free-standing (-111) slab of monoclinic (P21/c) ZrO2 with 6 cation layers, 2×1 in-plane supercell, bare slab, 2 Al replacing Zr plus 1 O vacancy in a 89 Å² cell, dopants in the topmost cation layer
functional: r²SCAN on r²SCAN+rVV10 geometries
remark: the same calculation in r2SCAN+rVV10 missed its lab check
segregation energy from the film's middle (negative if favorable): -0.882 eV per Al

free-standing rutile (P42/mnm) TiO2(110) slab with 6 cation layers, 2×1 surface cell, unpassivated surfaces, 1 Al_Ti and 1 F_O co-doping per 38 Å² supercell, dopants in the first (outermost) cation layer
functional: PBEsol on r²SCAN+rVV10 geometries
remark: the same calculation in r2SCAN+rVV10 missed its lab check
segregation energy from the film's middle (negative if favorable): -0.113 eV per Al